orthorhombic VTi2ZrSi4 [Pmmm] by DFT (PBEsol) → theoretical band gap 0.00 eV